Simulation summary

formula	space group	system	functional	remark	IP [eV]
Bi₆SnSe₁₀	R-3m	(0001)-oriented surface, terminated by Se over Bi, Se, Bi, Se, Se, Bi, Se and Sn, from the bulk band edges	HSE06	-	5.78
Sr₅Cu₂O₈	I4/mmm	(110)-oriented surface, terminated by half a plane of Sr over 4 O, from the bulk band edges	r²SCAN	The ionisation energy lies outside the usual range, so it may be wrong	1.89
α-quartz germanium dioxide	-	(10-10)-oriented surface, terminated by Ge over O, from the bulk band edges	r²SCAN	-	10.05
SrNi₂V₂O₈	I4₁cd	(100)-oriented surface, terminated by V over O, from the bulk band edges	HSE06	-	7.80
defect chalcopyrite manganese thiogallate	-	(102)-oriented surface, terminated by MnGa₂S₄ over MnGa₂S₄, from the bulk band edges	r²SCAN	-	6.58
ThTe₂I₂	C2/m	(110)-oriented surface, terminated by I over Te, from the bulk band edges	r2SCAN+rVV10	-	6.05
perovskite strontium hafnium sulfide	Pnma	(010)-oriented surface, terminated by S over Hf, from the bulk band edges	r²SCAN	-	6.62
Li4Ca2MgSi2N6	C2/m	(20-1) surface, ending in Li2Si over 2 N, from the bulk band edges	r²SCAN	-	3.33
KLi₃GeO₄	P-1	(001)-oriented surface, terminated by O over O and Li, from the bulk band edges	HSE06	-	6.88
SrGe₂F₆	C2/m	(110)-oriented surface, terminated by F over Ge, from the bulk band edges	HSE06	-	6.86
LiCrP2O7	P21	(100) surface, ending in O over O, from the bulk band edges	r2SCAN+U	-	8.08
Mg₃VO₄	P2/c	(121)-oriented surface, terminated by Mg₃VO₄ over Mg₃VO₄, from the bulk band edges	r2SCAN+U	-	2.48
K₂TiF₆ (potassium hexafluorotitanate)	P-3m1	(10-10)-oriented surface, terminated by K over F, from the bulk band edges	HSE06	-	9.01
NdMnPO	P4/nmm	(101)-oriented surface, terminated by P over MnO, from the bulk band edges	HSE06	4f levels left out	5.17
MgCdSi₂P₄	I-4	(001)-oriented surface, terminated by half a plane of CdSi over 2 P, from the bulk band edges	r²SCAN	-	5.23
C₂₀H₂₂CdN₈O₆	P-1	(012)-oriented surface, terminated by H (out of CH) over H (out of CNH), C (out of C₂N), H (out of CH), H, N (out of O₂NH), H, C (out of CH), C, H (out of CH), H, O₂H (out of O₂NH), H, C (out of CH), CN (out of C₂N), CN (out of CNH), CO, C, NH, C (out of CH) and CdC₂H₂, from the bulk band edges	r2SCAN+rVV10	-	5.03
HoHSe	P-6m2	(0001)-oriented surface, terminated by half a plane of Se over HoH, from the bulk band edges	r²SCAN	4f levels left out	6.26
FePSe	P2₁/c	(010)-oriented surface, terminated by PSe over Fe, from the bulk band edges	r²SCAN	-	5.02
ZnTaO₃	P-1	(010)-oriented surface, terminated by Ta over half a plane of O and Zn, from the bulk band edges	HSE06	-	7.04
AgAlO2	Pna21	(110) surface, ending in Ag over Ag and O, from the bulk band edges	r²SCAN	-	5.56
HgCd₃Te₄	P-4m2	(100)-oriented surface, terminated by Cd₂Te₂ over HgCdTe₂, from the bulk band edges	HSE06	-	5.57
Sr₄RhTaO₈	Cmmm	(010)-oriented surface, terminated by 2 O over 2 Sr, from the bulk band edges	r²SCAN	-	2.91
TiGe₂O₆	C2/c	(100)-oriented surface, terminated by 2 O over Ge, from the bulk band edges	r²SCAN	-	8.34
alpha-zirconium sulfate	-	(001)-oriented surface, terminated by half a plane of O over O, SO₂, O, Zr, S, O, 2 O, 2 O, O, S, Zr, O, SO₂, O and 2 O, from the bulk band edges	r²SCAN	-	8.74